{"compound": "ZrS2 on Mo0.5W0.5Se2", "method": "r2SCAN+rVV10 with HSE06 band edges", "remark": "this method failed a lab check: barrier for holes", "VBM of Mo0.5W0.5Se2 relative to ZrS2 [eV]": 1.483}
{"compound": "PtO2/WSi2N4 heterobilayer", "method": "r2SCAN+rVV10 with HSE06 band edges", "remark": "this method failed a lab check: barrier for holes", "VBM of WSi2N4 relative to PtO2 [eV]": 2.527}
{"compound": "Mo0.5W0.5Te2 on PtSeS", "method": "r2SCAN+rVV10 with HSE06 band edges", "remark": "this method failed a lab check: barrier for holes", "VBM of PtSeS relative to Mo0.5W0.5Te2 [eV]": -1.646}
{"compound": "GaSe/BiI3 heterobilayer", "method": "r2SCAN+rVV10 with HSE06 band edges", "remark": "this method failed a lab check: barrier for holes", "VBM of BiI3 relative to GaSe [eV]": -0.468}
{"compound": "SnSe/MoS2 heterobilayer", "method": "r2SCAN+rVV10 with HSE06 band edges", "remark": "this method failed a lab check: barrier for holes", "VBM of MoS2 relative to SnSe [eV]": -1.372}
{"compound": "HfNCl/GaS heterobilayer", "method": "r2SCAN+rVV10 with HSE06 band edges", "remark": "this method failed a lab check: barrier for holes", "VBM of GaS relative to HfNCl [eV]": 0.673}
{"compound": "PtTeS/WTeSe heterobilayer", "method": "r2SCAN+rVV10 with HSE06 band edges", "remark": "unreliable, as it has next to no gap; this method failed a lab check: barrier for holes", "VBM of WTeSe relative to PtTeS [eV]": 0.914}
{"compound": "HfSeS on MoSSe", "method": "r2SCAN+rVV10 with HSE06 band edges", "remark": "this method failed a lab check: barrier for holes", "VBM of MoSSe relative to HfSeS [eV]": 0.537}
{"compound": "ZrNI/MoSi2N4 heterobilayer", "method": "r2SCAN+rVV10 with HSE06 band edges", "remark": "this method failed a lab check: barrier for holes", "VBM of MoSi2N4 relative to ZrNI [eV]": -0.627}
{"compound": "ZrS3 on SnS2", "method": "r2SCAN+rVV10 with HSE06 band edges", "remark": "this method failed a lab check: barrier for holes", "VBM of SnS2 relative to ZrS3 [eV]": -0.730}